Simulation summary

At the r2SCAN+rVV10 level, orthorhombic barium mercury zinc telluride BaHg3ZnTe5 in No. 19 shows a shear modulus of 14 GPa and a Young's modulus of 36 GPa.

At the r2SCAN+rVV10 level, tetragonal In2SbTe in No. 123 shows a net magnetic moment of 0.00 μB/atom.

At the a learned potential, harmonic, on a structure that the potential relaxed and DFT didn't level, orthorhombic Hf2B2O7 in No. 62 shows a lowest optical phonon at Γ (negative if imaginary) by a learned potential of 82 cm⁻¹, a highest phonon at Γ without the LO shift by a learned potential of 1143 cm⁻¹, a lowest phonon among the waves that double the cell (negative if imaginary) by a learned potential of 52 cm⁻¹, a most imaginary phonon (negative, or 0 if there is none) by a learned potential of 0 cm⁻¹, a top of the phonon spectrum by a learned potential of 1226 cm⁻¹ and a mean phonon frequency by a learned potential of 530 cm⁻¹.

At the r2SCAN meta-GGA level, tetragonal NdZnAl3 intermetallic in No. 107 shows a volume of 19.6 Å³/atom.

According to r2SCAN meta-GGA, the (114) surface of tetragonal Pt2MnAl intermetallic in No. 139 has a work function of 4.43 eV.

According to HSE06 hybrid DFT, cubic thorium nickel antimonide Th3Ni3Sb4 in No. 220 has a calculated least direct gap of 1.19 eV and a calculated band gap with spin-orbit coupling of 0.90 eV.

According to r2SCAN+rVV10, RbPb2BiSe4 in R3m has a formation energy of -0.79 eV/atom.

According to HSE06 hybrid DFT, orthorhombic yttrium beryllium sulfide Y2BeS4 in No. 62 has a calculated least direct gap of 3.44 eV and a calculated band gap with spin-orbit coupling of 3.41 eV.

At the r2SCAN meta-GGA level, monoclinic GdMg11GaSi11O36 in No. 6 (remark: the magnetic order is undecided) shows a largest atomic moment of 6.82 μB, a magnetisation of 0.16 T and a lead of parallel spins over the best other order of 0.0 meV per magnetic atom.

At the r2SCAN meta-GGA level, orthorhombic Ca2LaMg2Ge2O8(AsO4) in No. 73 shows a shear modulus of 69 GPa and a Young's modulus of 176 GPa.

According to r2SCAN+rVV10, monoclinic AgCoP2S6 in No. 5 has a net magnetic moment of 0.00 μB/atom.

According to r2SCAN meta-GGA, a neutral O vacancy in Ag2TeO4 in Fd-3m has a change of the net moment by a vacancy of 0.00 μB.

According to RPBE, hexagonal dysprosium nickel boride Dy3Ni13B2(0001) in No. 191 has an adsorption energy of N by RPBE of -0.36 eV.

According to RPBE, orthorhombic uranium hafnium carbide UHf3C4(100) in No. 65 has an adsorption energy of whole N2 in RPBE of -0.08 eV.

According to r2SCAN+rVV10, monoclinic K2PbSnBr2Cl4(110) in No. 14 has a surface energy of 0.24 J/m2.

At the r2SCAN meta-GGA level, triclinic SrLa2W2ReN9 in No. 2 shows a formation energy of -1.00 eV/atom.

At the r2SCAN+rVV10 level, orthorhombic HgCdSeS in No. 24 shows a density of 6.53 g/cm³, an energy above competing phases of 41 meV/atom and a cohesive energy of 2.44 eV/atom.

At the DFT (PBEsol) level, hexagonal zirconium antimonide Zr5Sb4 in No. 193 shows a bulk modulus of 119 GPa.

At the r2SCAN meta-GGA level, rhombohedral titanium tantalum nitride TiTa4N3 in No. 166 shows a shear modulus of 124 GPa and a Young's modulus of 326 GPa.

According to HSE06 hybrid DFT, orthorhombic Bi2SF4 in No. 36 has a calculated least direct gap of 2.95 eV and a calculated band gap with spin-orbit coupling of 2.26 eV.

According to HSE06 hybrid DFT, monoclinic SrSnSiO5 in No. 15 has a net magnetic moment of 0.00 μB/atom.

According to r2SCAN meta-GGA, BaZn3Al2 in Pnma has a calculated band gap of 0.00 eV.

According to r2SCAN meta-GGA, monoclinic CsZn4(BO3)3 in No. 13 has a formation energy of -2.14 eV/atom.

At the r2SCAN+rVV10 level, monoclinic Mg2In4SeS7 in No. 8 shows a binding energy of a hydrogen-like donor of 14.0 meV, an orbital radius of a hydrogen-like donor of 40.1 Å and a static permittivity that screens a point charge of 12.8.